o-HfO2 (space group Pca21, No. 29), Sr at the Hf position paired with Ti at the Hf position by r²SCAN (remark: the host may rearrange around Sr_Hf–Ti_Hf(0)) -> metastable acceptor level (-/0) above E_v 0.67 eV